{"formula": "BiSeCl", "sg": "Pnma", "xc": "DFT-PBE", "formation enthalpy [eV/atom]": -0.70}
{"formula": "cubic Na4ClF3", "sg": "Pm-3m", "xc": "DFT-PBE", "compression modulus [GPa]": 35}
{"formula": "trigonal InGaSb2", "sg": "P3m1", "case": "Sn on the Sb site (next to 1 Ga and 3 In), 5.56% Sn", "xc": "DFT-PBE", "unit-cell edge length a [Å]": 4.521, "unit-cell edge length c [Å]": 7.516, "doped-site bond distance d_avg, averaged over the 4 nearest neighbours [Å]": 2.769, "volume change per atom [%]": 0.006}
{"formula": "tetragonal bismuth ruthenate", "sg": "I41/amd", "case": "neutral Bi-on-Ru antisite, 44-atom cell, from the pure elements", "xc": "DFT (r2SCAN)", "remark": "doubtful", "E_f [eV]": 1.22}
{"formula": "monoclinic lithium aluminum disulfide", "sg": "C2", "xc": "PBE+D3(BJ)", "average volume per atom [Å^3/atom]": 18.4}
{"formula": "WZ indium arsenide", "case": "(10-10) facet, 7.4 Å film", "xc": "DFT-PBEsol", "average nearest-neighbor distance [Å]": 2.595, "slab thickness d between the centres of the outermost atoms [Å]": 5.597, "closest atom–atom distance [Å]": 2.559}
{"formula": "monoclinic SnSi7Ge3C5", "sg": "Cm", "xc": "DFT (r2SCAN)", "DOS within ~0.4 eV of EF [states/eV per atom]": 0.111, "isotropic shear modulus μ (Hill approximation) [GPa]": 78.86, "modulus of elasticity (Hill average) [GPa]": 196.1, "highest phonon frequency at q = 0 for the cell used in the calculation [cm^-1]": 703.1, "Poisson's ratio νH in the Hill approximation": 0.243, "vL (polycrystal) [km s⁻¹]": 7.409}
{"formula": "trigonal Ir2AlSi2", "sg": "P-3m1", "case": "(10-10) facet, 7.1 Å film", "xc": "DFT-PBE", "calculated energy band gap [eV]": 0.00}
{"formula": "Sc2InGaN4", "sg": "I4/mmm", "case": "Ti substituting for Ga, 1 in 4", "xc": "SevenNet-0 (machine-learned potential)", "substitution energy [eV]": -2.78}
{"formula": "trigonal TaNbN2Br2", "sg": "P3m1", "xc": "SevenNet-l3i5 (machine-learned potential)", "remark": "doubtful: it includes the strain energy of another functional's geometry", "ΔE_mix vs. P3m1 NbNBr and P3m1 TaNBr [meV/atom]": -9.737}
{"formula": "Ga4AlAs5", "sg": "R3m", "case": "(11-20) surface, 6.1 Å film", "xc": "PET-OMat-S (machine-learned potential)", "specific surface energy [J m-2]": 0.62}
{"formula": "monoclinic NiTi", "sg": "P21/m", "case": "Ag on the Ni site, under -1.5% of biaxial strain in the (010) plane, 25% Ag", "xc": "DFT-PBEsol", "DOS within ~0.4 eV of EF [states/eV per atom]": 1.132}
{"formula": "tetragonal Mn2ZnAl", "sg": "P4/mmm", "xc": "MACE-MPA-0 (machine-learned potential)", "formation enthalpy [eV/atom]": -0.15}
{"formula": "rock-salt tantalum carbide", "sg": "Fm-3m", "case": "(1 1 0) facet, 6.3 Å film", "xc": "DFT-PBEsol", "average nearest-neighbor distance [Å]": 2.127, "slab thickness d between the centres of the outermost atoms [Å]": 4.726, "closest atom–atom distance [Å]": 2.085}
{"formula": "zinc-blende GaP", "sg": "F-43m", "case": "Ge substituting for Ga, 1 in 16", "xc": "DFT-PBE", "unit-cell edge length a [Å]": 5.522, "doped-site bond distance d_avg, averaged over the 4 nearest neighbours [Å]": 2.436, "volume change per atom [%]": 0.948}
{"formula": "trigonal selenium", "sg": "P3221", "case": "substitutional Sb dopant, 1 in 27", "xc": "r²SCAN+rVV10", "remark": "doubtful: it includes the strain energy of another functional's geometry", "substitution energy [eV]": -0.16}
{"formula": "tetragonal BaNi2P2", "sg": "I4/mmm", "xc": "SevenNet-0 (machine-learned potential)", "formation enthalpy [eV/atom]": -0.80}
{"formula": "rhombohedral germanium telluride", "case": "(11-20) facet, 4.2 Å film", "lab value": "bulk GeTe (R3m): optical gap 0.5 eV", "xc": "DFT-PBEsol", "calculated energy band gap [eV]": 0.64}
{"formula": "orthorhombic Zr3GeO8", "sg": "Cmmm", "case": "Cl on the O site (site 2 of 3), 1 in 16", "xc": "DFT-PBEsol", "unit-cell edge length a [Å]": 6.666, "lattice parameter b [Å]": 6.982, "unit-cell edge length c [Å]": 6.417, "doped-site bond distance d_avg, averaged over the 3 nearest neighbours [Å]": 2.479, "volume change per atom [%]": 4.772}
{"formula": "rhombohedral rubidium hexafluoroarsenate", "sg": "R-3", "case": "(11-20) facet, 7.6 Å film", "xc": "HSE06@PBE", "calculated energy band gap [eV]": 8.23}
{"formula": "MoSSe", "sg": "P63mc", "case": "sheet, 1 layer", "xc": "HSE06@PBE", "remark": "doubtful", "electron affinity [eV]": 3.92}
{"formula": "rhombohedral PdNi", "sg": "R-3m", "xc": "DFT (LDA)", "net magnetization [Bohr magnetons per atom]": 0.49}
{"formula": "rhombohedral zinc silicon nitride", "sg": "R-3m", "case": "(11-20) facet, 5.6 Å film", "xc": "DFT-PBEsol", "average nearest-neighbor distance [Å]": 1.828, "slab thickness d between the centres of the outermost atoms [Å]": 4.554, "closest atom–atom distance [Å]": 1.731}
{"formula": "trigonal Al4TeSeS2", "sg": "P3m1", "case": "neutral missing S atom (site 2 of 2), 72-atom cell, from the pure elements", "xc": "PET-OMat-S+D3(BJ) (machine-learned potential)", "E_f [eV]": 4.09}